Computed values

According to PBEsol, Sr2CaTeO6 in C2/m has a mass per unit volume of 5.247 g cm⁻³, a mean nearest-neighbour distance of 2.083 Å, a cell parameter a of 9.982 Å, a lattice constant b of 5.785 Å, a c of 5.857 Å and a β angle of the conventional unit cell of 124.8 degrees.

At the r2SCAN+rVV10 level, orthorhombic ScB₂N₃ in Fmm2, orthorhombic shows a mass per unit volume of 3.044 g cm⁻³, a mean nearest-neighbour distance of 1.543 Å, a cell parameter a of 5.786 Å, a lattice constant b of 8.461 Å, a c of 4.840 Å and a mean distance d_avg of the 3 nearest atoms from the Sc site of 2.049 Å.

At the PBEsol level, tetragonal HfZrNiSi₂ in I4̄m2, tetragonal shows a mass per unit volume of 7.749 g cm⁻³, a mean nearest-neighbour distance of 2.512 Å, a cell parameter a of 3.843 Å, a c of 11.16 Å and a mean distance d_avg of the 8 nearest atoms from the Zr site of 2.626 Å.

As measured, SrSnO3 (orthorhombic, Pnma) has a density of 6.56 g/cm³ (powder, X-ray density). At the PBE level, orthorhombic SrSnO₃ in Cmcm, orthorhombic shows a mass per unit volume of 6.138 g cm⁻³, a mean nearest-neighbour distance of 2.197 Å, a cell parameter a of 3.235 Å, a lattice constant b of 10.92 Å, a c of 7.793 Å and a shortest Sn–X distance (X any atom) of 2.088 Å.

According to r2SCAN+D3(BJ), orthorhombic NbReS₂Te₂ in Pmn2₁, orthorhombic has a mass per unit volume of 7.445 g cm⁻³, a mean nearest-neighbour distance of 2.526 Å, a cell parameter a of 3.358 Å, a lattice constant b of 6.064 Å, a c of 13.11 Å and a mean distance d_avg of the 8 nearest atoms from the Nb site of 2.706 Å.

According to r2SCAN, Sr2MgWO6 in P4/mcc has a mass per unit volume of 6.332 g cm⁻³, a mean nearest-neighbour distance of 2.069 Å, a cell parameter a of 5.598 Å and a c of 8.025 Å.

According to PBE, orthorhombic Pd₃Li₃Al₂ in Pmm2, orthorhombic has a mass per unit volume of 5.695 g cm⁻³, a mean nearest-neighbour distance of 2.641 Å, a cell parameter a of 4.257 Å, a lattice constant b of 5.656 Å, a c of 4.772 Å and a mean distance d_avg of the 12 nearest atoms from the Li site of 2.736 Å.

At the PBE level, orthorhombic TiWGe₂ in Pmm2, orthorhombic shows a mass per unit volume of 9.820 g cm⁻³, a mean nearest-neighbour distance of 2.674 Å, a cell parameter a of 3.125 Å, a lattice constant b of 4.117 Å, a c of 4.955 Å and a mean distance d_avg of the 12 nearest atoms from the W site of 2.839 Å.

At the PBEsol level, rhombohedral In₃AlPSb₃ in R3m, rhombohedral shows a mass per unit volume of 6.517 g cm⁻³, a mean nearest-neighbour distance of 2.846 Å, a cell parameter a of 3.952 Å, a c of 43.39 Å and a mean distance d_avg of the 6 nearest atoms from the P site of 2.692 Å.

According to PBEsol, tetragonal K₂Ge₂Cl₃Br₃ in P4̄m2, tetragonal has a mass per unit volume of 3.190 g cm⁻³, a mean nearest-neighbour distance of 2.839 Å, a cell parameter a of 5.291 Å, a c of 10.59 Å and a mean distance d_avg of the 12 nearest atoms from the K site of 3.743 Å.

At the r2SCAN level, monoclinic InGa₃Al₂Sb₆ in Cm, monoclinic shows a mass per unit volume of 5.095 g cm⁻³, a mean nearest-neighbour distance of 2.673 Å, a cell parameter a of 22.78 Å, a lattice constant b of 4.387 Å, a c of 7.230 Å and a β angle of the conventional unit cell of 90.04 degrees.

Experimentally, ZnO (zincite, P63mc) has a density of 5.606 g/cm³. At the PBE level, tetragonal ZnO in P4₂/mmc, tetragonal (remark: doubtful) shows a mass per unit volume of 5.448 g cm⁻³.

According to PBEsol, Al4NAs3 in Amm2 has a mass per unit volume of 3.762 g cm⁻³, a mean nearest-neighbour distance of 2.187 Å, a cell parameter a of 3.768 Å, a lattice constant b of 7.629 Å, a c of 10.64 Å and a mean distance d_avg of the 4 nearest atoms from the N site of 2.058 Å.

At the PBE+D3(BJ) level, rhombohedral CdGeBr₆ in R3, rhombohedral shows a mass per unit volume of 4.667 g cm⁻³, a mean nearest-neighbour distance of 2.551 Å, a cell parameter a of 6.685 Å, a c of 18.33 Å and a mean distance d_avg of the 6 nearest atoms from the Ge site of 2.520 Å.

Measurements on TiRh (Pm-3m) find a = 3.126 Å (CsCl type, 1273 K, X-ray diffraction). Measurements on TiRh (phase not stated) find a density of 8.31 g/cm³. At the r2SCAN level, B2 TiRh in Pm-3m shows a mass per unit volume of 8.481 g cm⁻³, a mean nearest-neighbour distance of 2.676 Å, a cell parameter a of 3.091 Å and a mean distance d_avg of the 8 nearest atoms from the Ti site of 2.676 Å.

According to PBEsol, monoclinic Os₄Li₃Si₃ in C2/m, monoclinic has a mass per unit volume of 11.88 g cm⁻³, a mean nearest-neighbour distance of 2.405 Å, a cell parameter a of 14.15 Å, a lattice constant b of 3.075 Å, a c of 5.657 Å and a β angle of the conventional unit cell of 100.3 degrees.